Computed values

Calculations on ZrTaSi4 in F222 ([001] axis strained uniaxially by +3%) with DFT (PBE) yield a volume of 15.8 Å³/atom. With PBE+D4, we obtain for Al3As2Sb in Cm a volume of 24.8 Å³/atom. Calculations on Ni2AuAg in Pmm2 ([100] axis strained uniaxially by -3%) with WC yield a magnetic moment of 0.16 μB/atom. With DFT (PBEsol), we obtain for ordered Ga1.5Al0.5O3 in Cm (-1.5% biaxial strain parallel to (001), zero out-of-plane strain) a hole mass (harmonic mean over directions) of 2.774 m_e, an energy relative to the unstrained cell of 6.314 meV/atom and a mean in-plane stress, positive in tension of -6.234 GPa.